DFT results

GaB5N3Sb3 (P-6m2) by rev-vdW-DF2 → N(E) within ~0.4 eV of EF 0.223 states/eV per atom
Fe8Co5Ni3 (P2/m), +0.8% (001) biaxial strain by DFT (PBEsol) → N(E) within ~0.4 eV of EF 0.940 states/eV per atom, spin polarization near EF -66.91 %, largest single-site spin moment (m_max) 2.754 μ_B
Re3MoO12 (Cmmm) by DFT (PBE) → N(E) within ~0.4 eV of EF 0.196 states/eV per atom
ordered Ta0.25Nb0.75SSe (P3m1), +3.6% (0001) biaxial strain by GFN1-xTB (tight binding) (remark: doubtful: the average over energy may be far from the value at the Fermi level itself, and can even change the other way) → N(E) within ~0.4 eV of EF 0.970 states/eV per atom
MoTa2VO8 (Cm) by revPBE → N(E) within ~0.4 eV of EF 0.288 states/eV per atom, spin polarization near EF -1.57 %, largest single-site spin moment (m_max) 2.000 μ_B
WVO4 (P21/c), non-spin-polarized by PBE+U → N(E) within ~0.4 eV of EF 0.356 states/eV per atom
Ge6Si5C (P3m1) by GFN1-xTB (tight binding) → N(E) within ~0.4 eV of EF 0.147 states/eV per atom
Ge5C (P-62m), +2% (0001) biaxial strain by DFT (PBEsol) → N(E) within ~0.4 eV of EF 0.116 states/eV per atom
Te2MoO9 (P4/mmm) by r2SCAN meta-GGA → N(E) within ~0.4 eV of EF 0.152 states/eV per atom
Sb4NI (P3m1) by LDA (VWN) → N(E) within ~0.4 eV of EF 0.397 states/eV per atom
CaCu3Ru4O12 (Im-3) by vdW-DF-C09 → N(E) within ~0.4 eV of EF 0.771 states/eV per atom, largest single-site spin moment (m_max) 0.000 μ_B
BaAl2Si2 (Pnma), -2.25% biaxial strain in the (001) plane by r2SCAN meta-GGA → N(E) within ~0.4 eV of EF 0.100 states/eV per atom
Ti2Nb3VN6 (Cm), -1% (001) biaxial strain by DFT (PBE) → N(E) within ~0.4 eV of EF 0.462 states/eV per atom, energy relative to the unstrained structure 3.670 meV/atom, average of the two in-plane principal stresses (tension taken as positive) -5.892 GPa
Cr2PCl (P4mm) by rev-vdW-DF2 → N(E) within ~0.4 eV of EF 0.780 states/eV per atom, largest single-site spin moment (m_max) 0.500 μ_B
PbCaH4 (Pmn21) by PBEsol+D3(BJ) → N(E) within ~0.4 eV of EF 0.040 states/eV per atom
Ti8CN3 (C222), +2.4% (001) biaxial strain by DFT (PBEsol) → N(E) within ~0.4 eV of EF 0.514 states/eV per atom, energy relative to the unstrained structure 12.78 meV/atom, average of the two in-plane principal stresses (tension taken as positive) 6.848 GPa